Computed values

crystal  symmetry  case  theory  remark  activation energy for vacancy-mediated diffusion at equilibrium, referenced to the most stable site [eV]
tantalum metal (Ta)  Im-3m  rhodium impurity atoms dissolved  RPBE on r2SCAN geometries  the same calculation in r2SCAN missed its lab check on differences between solutes  4.26
Ti  P63/mmc  dissolved Bi  PBEsol on r2SCAN geometries  the same calculation in r2SCAN missed its lab check on differences between solutes  2.45